Simulation summary

PBEsol+D3(BJ) run on Ga3AlN3P (R3m, No. 160) finished: bulk modulus = 162 GPa
PET-MAD-S 1.6 (machine-learned potential) run on In5P4As (R-3m) finished: bulk modulus = 74 GPa